Calculated properties

| compound | case | theory | remark | harmonic O-H stretching frequency [1/cm] | d(O–H) [Å] | q_Bader(H) [e] |
|---|---|---|---|---|---|---|
| interstitial H in amorphous Al-Sn-Zn oxide (Al:Sn:Zn = 1:2:4) | charge -1, as a hydroxyl whose O is bonded to Zn at 1.92 Å, Zn at 1.94 Å, with the next O 1.88 Å from H | r2SCAN | a learned potential made the glass; this method's wavenumbers just missed their lab check | 3480 | 0.978 | 0.59 |
| interstitial H in amorphous In2O3 (in cells of 150 atoms) | charge -1, as a hydroxyl whose O is bonded to In at 2.31 Å, In at 2.31 Å, In at 2.32 Å, with the next O 1.61 Å from H | r2SCAN | a learned potential made the glass; this method's wavenumbers just missed their lab check | 2823 | 1.010 | 0.60 |
| hydrogen interstitial defect in a-In-W-O, In/W = 14/1 | q = -1, H attached to an O that binds In at 2.18 Å and 2.27 Å, with the second-nearest O 1.79 Å from H | r2SCAN | a learned potential made the glass; this method's wavenumbers just missed their lab check | 3237 | 0.989 | 0.60 |
| hydrogen interstitial defect in a-In-Ta-O, In/Ta = 5/1 | charge -1, hydroxyl O bonded to In at 2.20, 2.26 and 2.37 Å, next O at 2.04 Å from H | r2SCAN | a learned potential made the glass; this method's wavenumbers just missed their lab check | 3527 | 0.977 | 0.57 |
| hydrogen interstitial defect in a-In-Sn-O, In/Sn = 5/1 | hydrogen forming a hydroxyl on oxygen bound to In, Sn and In at 2.24, 2.27 and 2.28 Å, closest other O 2.42 Å from H, charge state -1 | r2SCAN | a learned potential made the glass; this method's wavenumbers just missed their lab check | 3710 | 0.968 | 0.59 |
| hydrogen interstitial defect in a-Sn-Zn-O, Sn/Zn = 1/1 | q = +1, H attached to an O that binds Sn at 2.05 Å and 2.15 Å, with the second-nearest O 2.03 Å from H | r2SCAN | a learned potential made the glass; this method's wavenumbers just missed their lab check | 3524 | 0.977 | 0.61 |
| hydrogen interstitial defect in a-In-Y-O, In/Y = 5/1 | charge -1, hydroxyl O bonded to In at 2.20, 2.23 and 2.40 Å, next O at 1.98 Å from H | r2SCAN | a learned potential made the glass; this method's wavenumbers just missed their lab check | 3410 | 0.981 | 0.61 |
| hydrogen interstitial defect in a-In-Ti-O, In/Ti = 5/1 | charge -1, hydroxyl O bonded to In at 2.29, 2.30 and 2.31 Å, next O at 1.52 Å from H | r2SCAN | a learned potential made the glass; this method's wavenumbers just missed their lab check | 2662 | 1.018 | 0.62 |